Computed values

## SiO2 on polar Al0.25Ga0.75N surfaces, Ga atom (bonded to 3 O at 1.80 to 1.83 Å and 1 N at 1.98 Å; 1.2 Å into the amorphous SiO2 from the interface at the N face (000-1) of Al0.25Ga0.75N) in a stack
HSE06 results
remark: one small model of the interface
intrinsic-atomic-orbital (IAO) charge of Ga (ground state): 1.14 e

## amorphous HfO2 on amorphous InGa3Zn2O8, Ga atom (bonded to 4 O at 1.82 to 1.95 Å; 2.5 Å from the defect's centre; 5.1 Å into the amorphous InGa3Zn2O8 from the interface) at an O vacancy (charge +2; 4.1 Å into the amorphous InGa3Zn2O8 from the interface) in a stack
HSE06 results
remark: one small model of the interface; includes a wider rearrangement of the stack; atoms move off their sites
intrinsic-atomic-orbital (IAO) charge of Ga (ground state): 1.04 e

## a-Al2O3-coated a-InGaZn4O7, Ga atom (bonded to 4 O at 1.83 to 1.88 Å; 3.0 Å into the amorphous InGaZn4O7 from the interface) in a stack
HSE06 results
remark: one small model of the interface
intrinsic-atomic-orbital (IAO) charge of Ga (ground state): 1.00 e